First-principles data

According to DFT-LDA, ordered CdS0.8Te0.2 (R-3m, #166) has a density of states within about 0.2 eV of the Fermi level of 0.148 states/eV per atom.
According to DFT (PBEsol), rock-salt TiC (Fm-3m) (+2% uniaxial strain along [001]) has a density of states within about 0.2 eV of the Fermi level of 0.152 states/eV per atom, a mean Fermi velocity of 5.617 10⁵ m/s, an energy relative to the unstrained cell of 5.265 meV/atom and a uniaxial stress, positive in tension of 9.205 GPa.
At the DFT-LDA level, PbGeMo2Te6 (R3, #146) shows a density of states within about 0.2 eV of the Fermi level of 0.584 states/eV per atom, a spin polarisation near the Fermi level of 56.42 % and a largest spin moment on one atom of 1.637 μB.
At the DFT (PBEsol) level, IrCo2PtSi4 (Pm) shows a density of states within about 0.2 eV of the Fermi level of 0.287 states/eV per atom.